DFT results

Formula & Symmetry & Case & Method & Remark & Result & expt. \\
\hline
tantalum oxide (Ta$_{2}$O$_{5}$) & Cmmm & (0 1 0)-oriented surface, film 19.5 angstroms in thickness & PW91 & - & E$_{vac}$ − E$_{VBM}$ 5.37 eV & - \\
Pt-In compound PtIn$_{2}$ & Fm$\bar{3}$m & (1 1 1)-oriented surface, film 7.5 angstroms in thickness & revPBE & doubtful: it includes the strain energy of another functional's geometry & surface energy γ 0.59 J/m^2 & - \\
titanium tungsten silicide (Ti$_{2}$WSi$_{6}$) & C222 & - & PET-OMAD-S (machine-learned potential) & - & V/N 13.6 Å³ per atom & - \\
GeSiC$_{2}$(11$\bar{2}$0) surface & R3m & H-capped slab of thickness 6.3 Å & HSE06@PBE & - & calculated band gap E$_{g}$ 3.50 eV & - \\
AuIn2Sb2 & P2/c & (001) surface, 11.4 Å film & PBEsol & - & vacuum work function 4.31 eV & - \\
HfZrCN & R3m & neutral V$_{\mathrm{Hf}}$ defect, cell size N$_{atoms}$ = 28 & rSCAN & - & electronic density of states near the Fermi level (within about 0.4 eV) 0.165 states/eV per atom & - \\
Sn-Bi compound SnBi & Imm2 & neutral V$_{\mathrm{Bi}}$ defect, (100)-oriented, in-plane biaxial strain of +2.4%, supercell size 32 atoms & PBEsol & - & average outward relaxation of the first-neighbor shell around the defect -0.205 Å; maximum host-atom displacement 1.519 Å & - \\
scandium indium gallium oxide (ScInGa$_{2}$O$_{6}$) & R3 & N$_{\mathrm{O}}$ defect (site 2 of 2), with 8.33% nitrogen & PBEsol & - & lattice parameter along the a axis 5.232 Å; c lattice constant 13.82 Å; doped-site bond distance d$_{avg}$, averaged over the 4 nearest neighbours 2.115 Å; volume change per atom 1.023 % & - \\
Au-Ag-In compound AuAgIn & F$\bar{4}$3m & (1 1 0)-oriented surface, film 4.5 angstroms in thickness & PBEsol & - & surface energy γ 0.79 J/m^2 & - \\
Ti-Mn-Be compound Ti$_{2}$MnBe & Fm$\bar{3}$m & - & r²SCAN & - & electronic density of states near the Fermi level (within about 0.4 eV) 0.539 states/eV per atom & - \\
hcp Ag(10$\bar{1}$0) surface & - & film 7.4 angstroms in thickness & PBE & doubtful: it includes the strain energy of another functional's geometry & surface energy γ 0.76 J/m^2 & Ag (Fm-3m): mean surface energy = 1.14 J/m² \\
lithium tantalum niobium sulfide (Li$_{2}$TaNbS$_{6}$) & Pmc2$_{1}$ & Hf$_{\mathrm{Ta}}$ defect, 1 out of 4 & LDA & doubtful: it includes the strain energy of another functional's geometry & energy of substitution -0.67 eV & - \\
NbSSe & P-6m2 & - & PBE+D3(BJ) & doubtful & electronic density of states near the Fermi level (within about 0.4 eV) 0.700 states/eV per atom & - \\
CsCuO & Cmcm & (100) surface, 5.9 Å film & PBEsol & - & average nearest-neighbor distance ⟨d$_{NN}$⟩ 2.161 Å; distance between the top and bottom atomic planes of the slab 3.326 Å; separation of the closest pair of atoms 1.832 Å & - \\
Sb$_{4}$S$_{3}$Te$_{3}$ & Cm & sheet, thickness of 2 layers & vdW-DF-C09 & doubtful & E$_{vac}$ − E$_{VBM}$ 4.66 eV & - \\
ilmenite-type ZnTiO$_{3}$(0001) surface & - & film 18.4 angstroms in thickness & PBE+U & - & electron affinity χ 2.68 eV & - \\